With ωB97X-D3(BJ), we obtain for the transition state of the gas-phase protolysis Sn(CH3O)3(CH3) + CH3OH → Sn(CH3O)4 + CH4 (singlet path) an imaginary frequency magnitude of 1445 cm-1 and a Hirshfeld group charge Q of the atoms originating from the first reactant of -0.02 e.

With ωB97X-D3(BJ), we obtain for the transition state of the gas-phase addition W((CH3)3CN)2(N(CH3)2)2 + H2 → WH((CH3)3CNH)((CH3)3CN)(N(CH3)2)2 (on the S = 0 spin surface) an imaginary frequency magnitude of 1652 cm-1, a r(W–H) for the extra bond linking the two reactants of 1.89 angstrom, a W-H Mayer bond order (extra bond between the reactants) of 0.31 and a Hirshfeld group charge Q of the atoms originating from the first reactant of 0.00 e.

Calculations on the saddle point for the gas-phase GeCl3OCH3 + CH3OH → GeCl2(OCH3)2 + HCl protonolysis reaction (on the S = 0 spin surface) with ωB97X-D3(BJ) yield an imaginary frequency magnitude of 194 cm-1 and a Hirshfeld group charge Q of the atoms originating from the first reactant of -0.18 e.

Calculations on the transition state of the gas-phase oxidative addition Ru(CH2CHCHCH2)(CO)2 + CH4 → RuH(CH2CHCHCH2)(CH3)(CO)2 (singlet path, step 1 of 2) with ωB97X-D3(BJ) yield an imaginary frequency magnitude of 267 cm-1 and a Hirshfeld group charge Q of the atoms originating from the first reactant of 0.01 e.

With B3LYP-D4/C-PCM, we obtain for the first transition state in the aqueous cleavage of the Ti-N bond of Ti(OH)3-NHTi(OH)3 (a cluster model of the oxidised surface of a nitride of Ti) by Cl⁻ (3 further explicit waters, etchant at 1 mol/L, a path on which the metal first binds the new group; at this point: Ti-Cl forms) an imaginary frequency magnitude of 36 cm-1 and a ∠(incoming group···central atom–leaving group) of 77 degrees.

With ωB97X-D3(BJ), we obtain for the transition state of the gas-phase protolysis Nb(CH3O)F4 + CH3OH → Nb(CH3O)2F3 + HF (singlet path) an imaginary frequency magnitude of 332 cm-1 and a Hirshfeld group charge Q of the atoms originating from the first reactant of -0.03 e.

With ωB97X-D3(BJ), we obtain for the transition state of the gas-phase ligand exchange Pt(MeCp)(CH3)3 + Al(C2H5)3 → Pt(C2H5)(MeCp)(CH3)2 + Al(C2H5)2(CH3) (spin multiplicity 1, reaction step 1/2) an imaginary frequency magnitude of 100 cm-1, a r(Pt–Al) for the extra bond linking the two reactants of 2.98 angstrom, a Pt-Al Mayer bond order (extra bond between the reactants) of 0.13 and a Hirshfeld group charge Q of the atoms originating from the first reactant of 0.22 e.

Calculations on the saddle point for the gas-phase GeH(OH)3 + H2O → Ge(OH)4 + H2 protonolysis reaction (on the S = 0 spin surface) with ωB97X-D3(BJ) yield an imaginary frequency magnitude of 1364 cm-1, a r(Ge–H) for the extra bond linking the two reactants of 1.91 angstrom, a Ge-H Mayer bond order (extra bond between the reactants) of 0.17 and a Hirshfeld group charge Q of the atoms originating from the first reactant of 0.02 e.

With ωB97X-D3(BJ), we obtain for the transition structure for formation of GeCl(CH3)3 and Al(CH3)2Cl via gas-phase ligand exchange of GeCl2(CH3)2 with Al(CH3)3 (on the S = 0 spin surface) an imaginary frequency magnitude of 189 cm-1 and a Hirshfeld group charge Q of the atoms originating from the first reactant of 0.15 e.

Calculations on the saddle point for the gas-phase RhCl3 + PH3 → Rh(PH2)Cl2 + HCl protonolysis reaction (on the S = 0 spin surface) with ωB97X-D3(BJ) yield an imaginary frequency magnitude of 969 cm-1 and a Hirshfeld group charge Q of the atoms originating from the first reactant of -0.22 e.

Calculations on the transition structure for formation of SiH2F2 and SiH3F via gas-phase ligand exchange of SiHF3 with SiH4 (on the S = 0 spin surface) with ωB97X-D3(BJ) yield an imaginary frequency magnitude of 270 cm-1, a bond length d_Si–Si of the additional intermolecular bond between the reactants of 2.77 angstrom, a MBO of the additional inter-reactant Si–Si bond of 0.22 and a Hirshfeld group charge Q of the atoms originating from the first reactant of -0.12 e.

With ωB97X-D3(BJ), we obtain for the transition state of the gas-phase abstraction Rh(MeCp)(chd) + CH3 → Rh(cyclo[CH2CHCHCHCHCH])(MeCp) + CH4 (doublet path; chd: 1,3-cyclohexadiene) an imaginary frequency magnitude of 1446 cm-1, a Hirshfeld group charge Q of the atoms originating from the first reactant of 0.04 e and an α minus β electron population on the first reactant's atoms of 0.43.

With ωB97X-D3(BJ), we obtain for the transition state of the gas-phase reaction MoH2Cp2 + SiH(OSiH3)3 → MoH(Si(OSiH3)3)Cp2 + H2 (singlet path; second reactant: a molecular model of a hydride; surface modeled: silica) an imaginary frequency magnitude of 457 cm-1, a r(Mo–H) for the extra bond linking the two reactants of 2.74 angstrom, a Mo-H Mayer bond order (extra bond between the reactants) of 0.14, a r(H–Si) for the extra bond linking the two reactants of 1.86 angstrom, a H-Si Mayer bond order (extra bond between the reactants) of 0.28 and a Hirshfeld group charge Q of the atoms originating from the first reactant of 0.20 e.

With ωB97X-D3(BJ), we obtain for the saddle point for the gas-phase Si(CH3)(NH2)3 + NH3 → Si(NH2)4 + CH4 protonolysis reaction (on the S = 0 spin surface) an imaginary frequency magnitude of 1067 cm-1, a r(Si–H) for the extra bond linking the two reactants of 1.98 angstrom, a Si-H Mayer bond order (extra bond between the reactants) of 0.14 and a Hirshfeld group charge Q of the atoms originating from the first reactant of -0.20 e.

With ωB97X-V, we obtain for the saddle point for the gas-phase W(NH2)3Cl3 + NH3 → W(NH2)4Cl2 + HCl protonolysis reaction (spin multiplicity 1, reaction step 1/2) an imaginary frequency magnitude of 142 cm-1 and a Hirshfeld group charge Q of the atoms originating from the first reactant of -0.22 e.

With ωB97X-D3(BJ), we obtain for the transition state of the gas-phase oxidative addition CuCp + CH3OH → CuH(CH3O)Cp (on the S = 0 spin surface) an imaginary frequency magnitude of 715 cm-1 and a Hirshfeld group charge Q of the atoms originating from the first reactant of 0.27 e.